DFT results

[DD-RSH-CAM with spin-orbit coupling] GaSn2TaO6 (R3): calculated VBM–CBM gap = 3.78 eV
[HSE06 with spin-orbit coupling] B14As3P11 (#160): calculated VBM–CBM gap = 1.23 eV
[HSE06] MgZnTe2 (#33): calculated VBM–CBM gap = 2.77 eV
[HSE06] Li2CaMg4Al2N6 (#2): calculated VBM–CBM gap = 3.50 eV